Simulation summary

HSE06 gives the (001) surface of Nb8Pd (Fmmm) (6.9 Å film) a vacuum work function of 4.68 eV.
r2SCAN gives Sn₆PbGeSi₄ (C222, no. 21) an E_form of 0.16 eV atom⁻¹.
HSE06 predicts that the Cs₂IrFCl₅ (100) surface (I4mm, no. 107) (slab thickness = 7.1 Å) has a theoretical energy band gap of 1.61 eV.
LDA gives the point defect S_{P} in CoPSe (Pca2₁, no. 29) (1 in every 8 substituted) (remark: doubtful: it includes the strain energy of another functional's geometry) a ΔE_sub of 0.26 eV.
BLYP gives a thin (100)-oriented layer of Fe₇Ni₃ (thickness ≈ 13 Å, indexed as {110} in the underlying cubic cell, Ru substituted for the outermost Fe) a net magnetic moment μ of 1.63 Bohr magnetons per atom.
PBEsol predicts that Y₅S₆ (C2/m, no. 12) has a mean density of states in a window of roughly ±0.4 eV centred on EF of 0.345 states/eV per atom.
HSE06 predicts that MgZnSSe (Cm, no. 8) has a theoretical largest spacing between adjacent energy levels near the Fermi level of 3.159 eV and a theoretical highest occupied to lowest unoccupied eigenvalue gap of 3.159 eV.
PBEsol predicts that the α-Mg₂C₃ (100) surface (slab thickness = 13.2 Å) has a theoretical Eg (direct) of 1.262 eV.
PBEsol predicts that the (101) surface of CaPd4Sn2 (I4/mcm) (8.7 Å film) has a vacuum work function of 4.17 eV.
BEEF-vdW gives the point defect C_{P} (6-fold site) in MgV₆P₄ (P6̄m2, no. 187) (1 in every 12 substituted) a mean density of states in a window of roughly ±0.4 eV centred on EF of 0.824 states/eV per atom.
HSE06 gives the CsPrS₂ (112̄0) surface (R3̄m, no. 166) (slab thickness = 4.2 Å) a net magnetic moment μ of 0.50 Bohr magnetons per atom.
PBEsol+DMFT predicts that the NaRuPb₂O₆ (001) surface (P2₁/c, no. 14) (slab thickness = 4.0 Å) has a theoretical energy band gap of 0.00 eV.
r²SCAN+SOC gives the point defect In_{Sc} (site 1 of 3) in Sc₅Ti₃N₈ (R3̄m, no. 166) (dopant: In, 20%) a mean density of states in a window of roughly ±0.4 eV centred on EF of 0.266 states/eV per atom.
HSE06 predicts that the neutral point defect V_{Zn} in Zn₃Al₂Te₆ (R3, no. 146) (vs. pure elements, 33 atoms/cell) (remark: doubtful: it includes the strain energy of another functional's geometry) has a defect formation enthalpy ΔHf of 1.94 eV.
r2SCAN gives the point defect Zn_{Hg} (site 2 of 2) in CdHgTe₂ (P3m1, no. 156) (1 in every 8 substituted) a unit-cell edge length a of 4.614 angstrom, a unit-cell parameter c of 15.14 angstrom, an average nearest-neighbor distance at the 4-coordinate dopant site of 2.689 angstrom and a relative change in volume per atom of -1.346 %.
vdW-DF3-opt2 gives the YBiO₄ (010) surface (C2/c, no. 15) (slab thickness = 16.6 Å) an electron affinity χ of 6.31 eV.
optPBE-vdW predicts that a neutral In-on-Ti antisite (14-fold site) in Ti5InGa2 (I4/mcm) (32-atom cell) has a mean density of states in a window of roughly ±0.4 eV centred on EF of 1.204 states/eV per atom.
HSE06 gives the Pb₃SSeTe (100) surface (C2/m, no. 12) (slab thickness = 13.0 Å) an electron affinity χ of 3.54 eV.
r2SCAN predicts that the point defect Al_{Sn} (5-fold site) in Sr₂MgIr₄Sn₃ (P4̄m2, no. 115) (dopant: Al, 8.33%) has a mean density of states in a window of roughly ±0.4 eV centred on EF of 0.382 states/eV per atom.
LDA predicts that the (010) surface of ScNbO4 (C2/c) (10.5 Å film) (remark: doubtful: the cells may differ in a second way, such as a distortion that only some of them made, so their differences needn't come from the stated change) has an ionization potential of 6.87 eV.
r2SCAN predicts that CsCl-type FeAl has a unit-cell edge length a of 2.849 angstrom. When it is measured, a = 2.908 Å (CsCl type, powder diffraction).
HISS predicts that a neutral O interstitial in Au (R-3m) (27-atom cell) (remark: doubtful) has a mean density of states in a window of roughly ±0.4 eV centred on EF of 0.178 states/eV per atom.
PBEsol predicts that PdCo₃SiGe₃ (Cm, no. 8) has an average volume per atom of 13.3 A^3/atom.
HSE06 gives NaBi₃O₄Br₂ (Amm2, no. 38) a unit-cell edge length a of 5.549 angstrom, a cell parameter along the b axis of 5.557 angstrom, a unit-cell parameter c of 12.79 angstrom, a ρ_calc of 7.355 g/cm^3, a mean nearest-neighbour distance of 2.473 angstrom and a min. internuclear distance of 2.211 angstrom.
r2SCAN gives the ZrNb₂Mo₂ (001) surface (Cmcm, no. 63) (slab thickness = 7.0 Å) a surface energy σ of 2.33 J m-2.
LAK gives Li₄OsH₆ (R3̄c, no. 167) a theoretical largest spacing between adjacent energy levels near the Fermi level of 3.410 eV and a theoretical highest occupied to lowest unoccupied eigenvalue gap of 3.410 eV.
PBEsol predicts that the neutral point defect V_{Sr} in Sr₃Ni₄Ge₄ (I4̄3m, no. 217) (periodic cell with 33 atoms) has a mean density of states in a window of roughly ±0.4 eV centred on EF of 0.601 states/eV per atom.
r2SCAN gives the point defect Hg_{Zn} (site 2 of 2) in La₄Zn₃Si₅ (P6̄m2, no. 187) (1 in every 9 substituted) a unit-cell edge length a of 4.210 angstrom, a unit-cell parameter c of 17.56 angstrom, an average nearest-neighbor distance at the 3-coordinate dopant site of 2.534 angstrom and a relative change in volume per atom of 0.939 %.
TM predicts that a neutral vanadium antisite on the W site in WTi₂VC₄ (R3̄m, no. 166) (periodic cell with 32 atoms) has a mean density of states in a window of roughly ±0.4 eV centred on EF of 0.384 states/eV per atom.
r2SCAN predicts that the V₂CoNiSi₂ (112̄0) surface (R3̄m, no. 166) (slab thickness = 5.7 Å) has a surface energy σ of 1.85 J m-2.
HSE06 predicts that the Hf₄Ru₃Ir (100) surface (I4/mmm, no. 139) (slab thickness = 11.4 Å) has a mean density of states in a window of roughly ±0.2 eV centred on EF of 0.369 states/eV per atom.
r²SCAN+D3(BJ)-ATM gives Ag3Cu (R-3m) an average volume per atom of 15.7 A^3/atom.